{"compound": "PbSn2As2", "space_group": "R-3m", "method": "optB86b-vdW", "total magnetic moment per atom [μB/atom]": 0.00}
{"compound": "In2SeS", "space_group": "Cc, no. 9", "method": "r2SCAN+rVV10", "total magnetic moment per atom [μB/atom]": 0.00}
{"compound": "CuSbSe", "space_group": "Pmn21, no. 31", "method": "r²SCAN", "total magnetic moment per atom [μB/atom]": 0.00}
{"compound": "TlCu3O2", "space_group": "P-3m1, no. 164", "method": "r2SCAN+U", "total magnetic moment per atom [μB/atom]": 0.00}
{"compound": "Cs2LiVO4", "space_group": "I-4", "method": "r²SCAN", "total magnetic moment per atom [μB/atom]": 0.00}
{"compound": "La3YO6", "space_group": "R-3, no. 148", "method": "r²SCAN", "total magnetic moment per atom [μB/atom]": 0.00}
{"compound": "BaLa2In2O7", "space_group": "P42/mnm", "method": "r²SCAN", "total magnetic moment per atom [μB/atom]": 0.00}
{"compound": "Cd3ZnS4", "space_group": "P63mc, no. 186", "method": "r2SCAN+rVV10", "total magnetic moment per atom [μB/atom]": 0.00}
{"compound": "Mg2HgS3", "space_group": "Fdd2, no. 43", "method": "r²SCAN", "total magnetic moment per atom [μB/atom]": 0.00}
{"compound": "Sm2GeO5", "space_group": "P21/c, no. 14", "method": "r²SCAN", "remark": "4f moments left out", "total magnetic moment per atom [μB/atom]": 0.00}
{"compound": "Rb3NaBaW3O12", "space_group": "Ia-3, no. 206", "method": "r²SCAN", "total magnetic moment per atom [μB/atom]": 0.00}
{"compound": "La2Fe2Si2N", "space_group": "C2/m, no. 12", "method": "r²SCAN", "total magnetic moment per atom [μB/atom]": 0.00}
{"compound": "VGe", "space_group": "Pnma, no. 62", "method": "r²SCAN", "total magnetic moment per atom [μB/atom]": 0.00}
{"compound": "In3AlAs4", "space_group": "P-43m", "method": "r2SCAN+rVV10", "total magnetic moment per atom [μB/atom]": 0.00}
{"compound": "Sr4PbO5", "space_group": "I4, no. 79", "method": "r²SCAN", "total magnetic moment per atom [μB/atom]": 0.00}
{"compound": "V2W3O14", "space_group": "Pmmn", "method": "r2SCAN+U", "total magnetic moment per atom [μB/atom]": 0.00}